First-principles data

According to DFT-PBEsol, ScRh6Ga5 (space group Cmmm) has an atomic volume of 13.8 Å³/atom.

At the DFT-r2SCAN level, Ba2PdS (space group #74) shows an atomic volume of 33.6 Å³/atom.

According to DFT-HSE06, Sr4NiS6 (space group #167) has an atomic volume of 23.8 Å³/atom.

At the rev-vdW-DF2 level, NbWSe4 (space group #8) shows an atomic volume of 21.1 Å³/atom.